DFT results

formula & symmetry & system & functional & remark & theoretical energy gap [eV] \\
\hline
GeSc$_2$Te$_4$ & #12 & - & HSE & - & 1.46 \\
TmNiGe$_3$ & #65 & - & r²SCAN+rVV10 & 4f levels left out & 0.00 \\
CuInZr & #216 & - & HSE & - & 0.00 \\
zircon-type CeO$_4$Si & - & - & HSE & - & 3.19 \\
BaPd$_2$Sn & #62 & spin-paired calculation & r²SCAN & - & 0.00 \\
ordered Mg$_{0.5}$Cd$_{0.5}$Se & #31 & - & r²SCAN+rVV10 & - & 1.92 \\
As$_2$InK$_2$Na & #72 & - & HSE & - & 1.42 \\
LaNO$_4$ & #59 & - & G0W0 with spin-orbit coupling & - & 5.45 \\
Sc8As4Se3 & C2/m & - & r²SCAN & - & 0.00 \\
Cu$_2$La$_2$Pb & #65 & - & HSE & - & 0.00 \\
Nb$_2$O$_4$Sr & #57 & - & HSE & - & 1.89 \\
HgPd$_5$Se & #123 & - & r²SCAN & - & 0.00 \\